Computed values

We ran r2SCAN on a Zn atom (bonded to 4 O; 2.60 Å from the defect) at interstitial H (charge +1; as a hydroxyl; nearest metals Zn at 2.5 Å, Zn at 2.6 Å, Zn at 2.6 Å, In at 2.7 Å and In at 3.2 Å) in low-density non-crystalline InGaZnO4 (mass density 5.24 g/cm³) (remark: such values missed their lab check; a learned potential made the glass; includes a lasting rearrangement of the glass; the sign means little, as η is near 1) and found that its nuclear quadrupole coupling constant C_Q of ⁶⁷Zn is -11.6 MHz and its EFG tensor asymmetry is 0.97.